- α-cristobalite SiO2(101) with 4.9 single silanols per nm², band of the Si-O stretch of O bonded to Hf and Si (mixed with the Hf-O stretch of O bonded to Hf and Si; one mode per cell) at the reacting site after the step Hf-O-H* + TiCl4 → Hf-O-TiCl3* + HCl (earlier: HfCl4 binds at O-H and loses Cl as HCl, then H2O replaces the grafted group's Cl with OH, releasing HCl (three times)), 1.6 nm² cell: r2SCAN+rVV10 (remark: the product may have lower forms) average length of the stretching bonds 1.621 Å, Cartesian IFC between the bonded atoms in the bond direction 24.1 eV/Å², contrib. of named motion to band 66 %
- β-Si3N4(0001) functionalized with NH2 at 6.0/nm² and NH at 6.0/nm², band of the less bonded N-H stretch of hydrogen-bonded NH2 bonded to Hf and Si (one mode per cell) at the reacting site before the step N-HfCl3* + N2H4 → N-HfCl2(NHNH2)* + HCl (earlier: HfCl4 binds at N-H and loses Cl as HCl), A_cell = 1.5 nm²: rev-vdW-DF2 average length of the stretching bonds 1.027 Å
- bare Mo(110) surface, band of the B-F stretch of F bonded to B (one mode per cell) at the reacting site before the step F* + BF2* → BF3 (earlier: BF3 dissociates at its bond to F), A_cell = 1.1 nm²: r2SCAN+rVV10 average length of the stretching bonds 1.325 Å, Cartesian IFC between the bonded atoms in the bond direction 33.4 eV/Å²
- hydroxylated m-HfO2(-111) with 2.3 terminal and 2.3 bridging OH groups per nm², band of the antisymmetric In-C stretch of CH3 bonded to In (one mode per cell) at the reacting site after the step O-H* + InMe3 → O-InMe2* + CH4, A_cell = 1.3 nm²: r2SCAN+rVV10 (remark: the product may have lower forms) average length of the stretching bonds 2.152 Å
- TiN(111) with one monolayer of O continuing the lattice at the next N sites, every third O carrying H, band of the antisymmetric Ti-O stretch of OH bonded to three Ti (2 modes per cell) at the reacting site before the step O-H* + SiMe3(NMe2) → O-SiMe3* + HNMe2, A_cell = 0.9 nm²: r2SCAN+rVV10 (remark: an idealized termination) average length of the stretching bonds 2.130 Å, Cartesian IFC between the bonded atoms in the bond direction 3.4 eV/Å²
- Si(001)-2×1 with all other surface sites capped by H, band of the Ge-Si stretch of SiH3 bonded to Ge (mixed with the motion of the slab's own bonds; one mode per cell) at the reacting site after the step SiH3CH3(g) → SiH3* + CH3* (at the two atoms of one dimer (bare Si and bare Ge)), A_cell = 2.4 nm²: r2SCAN+rVV10 (remark: the product may have lower forms) average length of the stretching bonds 2.371 Å, Cartesian IFC between the bonded atoms in the bond direction 8.5 eV/Å²
- OH-terminated 4H-SiC(0001) (one OH per surface Si atom), band of the Si-O stretch of OH bonded to Si (the higher in wavenumber of 2 such; one mode per cell) at the reacting site before the step O-H* + HfCl4 → O-HfCl3* + HCl, A_cell = 1.0 nm²: DFT (PBEsol) (remark: an idealized termination) average length of the stretching bonds 1.665 Å
- bare Rh(111) surface, band of the symmetric Ru-C stretch of CH bonded to two C and Ru (one mode per cell) at the reacting site after the step RuCp2 → Ru(C5H5)* + C5H5*, A_cell = 1.0 nm²: r2SCAN+rVV10 (remark: the product may have lower forms) average length of the stretching bonds 2.236 Å, Cartesian IFC between the bonded atoms in the bond direction 4.2 eV/Å²
- GaN(10-10), with one NH2 on each top Ga and one H on each top N, band of the N-H stretch of weakly hydrogen-bonded NH bonded to three Ga (one mode per cell) at the reacting site before the step N-H* + SiMe3(NMe2) → N-SiMe3* + HNMe2, 1.0 nm² cell: DFT (PBEsol) average length of the stretching bonds 1.040 Å
- amorphous InGaZnO4 with 6.9 OH per nm², band of the O-H stretch of OH bonded to Ga (one mode per cell) at the reacting site after the step O-H* + SiMe3(NMe2) → O-SiMe3* + HNMe2, 1.2 nm² cell: r2SCAN+rVV10 (remark: one small patch, and a learned potential made the glass; the product may have lower forms) average length of the stretching bonds 0.963 Å, Cartesian IFC between the bonded atoms in the bond direction 49.8 eV/Å²
- bare Ir(111) surface, band of the Si-Cl stretch of Cl bonded to Ir and Si (mixed with the symmetric Ir-Si stretch of SiH bonded to Cl and two Ir; the higher in wavenumber of 2 such; one mode per cell) at the reacting site before the step SiH2Cl* → SiH2* + Cl* (earlier: SiH2Cl2 dissociates at its bond to Cl), A_cell = 1.0 nm²: r2SCAN+rVV10 (remark: one H had left the Si atom beforehand, which the equation doesn't show) average length of the stretching bonds 2.135 Å, Cartesian IFC between the bonded atoms in the bond direction 8.8 eV/Å², contrib. of named motion to band 43 %
- hydroxylated hexagonal La2O3(0001), with 10.0 OH per nm², band of the O-H stretch of hydrogen-bonded OH bonded to Hf and two La (one mode per cell) at the reacting site after the step O-HfCl3* + H2O → O-HfCl2(OH)* + HCl (earlier: HfCl4 binds at O-H and loses Cl as HCl), 1.2 nm² cell: r2SCAN+rVV10 (remark: one of several forms of this termination; the product may have lower forms) average length of the stretching bonds 0.974 Å, Cartesian IFC between the bonded atoms in the bond direction 43.6 eV/Å², H···O H-bond distance 2.03 Å
- bare Ru(0001) surface, band of the antisymmetric C-H stretch of CH3 bonded to three Ru (2 modes per cell) at the reacting site before the step Me* → CH2* + H* (earlier: Me is adsorbed alone), A_cell = 1.0 nm²: DFT (PBEsol) average length of the stretching bonds 1.134 Å
- AlN(10-10), with one F on each top Al and one H on each top N, band of the antisymmetric Al-N stretch of NH bonded to three Al (7 modes per cell), A_cell = 0.9 nm²: r2SCAN+rVV10 average length of the stretching bonds 1.887 Å, Cartesian IFC between the bonded atoms in the bond direction 9.6 eV/Å²